Computed values

glassy InGaZnO4, O atom (neighbours Ga at 1.85 Å (which has 4 O), Zn at 2.01 Å (4 O), Ga at 2.09 Å (5 O), Zn at 2.21 Å (5 O); 3.75 Å from the defect) at an O vacancy (charge 0; the missing O was bonded to 2 In and 1 Zn; nearest metals In at 1.8 Å, In at 1.8 Å, Zn at 2.9 Å, Zn at 3.4 Å and Ga at 3.6 Å), 1 eV line broadening, absolute energy scale set by the measured peak of ZnO by LAK with a full core hole on r2SCAN geometries (remark: such values missed their lab check; a learned potential made the glass) -> leading-edge position of the O K-edge XAS at σ_abs = 0.25 Mb 532.02 eV, E_centroid (O K-edge XAS, 528–548 eV) 538.66 eV, oxygen K-edge absorption peak energy (1st of 3 peaks) 534.4 eV, energy of the 2nd of 3 peaks in the O K-edge XANES 538.4 eV, O K-edge photoabsorption peak location (no. 3 of 3) 547.0 eV